Simulation summary

Formula & Space group & System & Functional & Distance from the O atom to its nearest neighbour, Ca (charge -1) [Å] & Displacement of the O atom from the lattice site (charge -1) [Å] \\
\hline
cubic calcium difluoride & Fm3̄m & O(F) & r2SCAN & 2.24 & 0.00 \\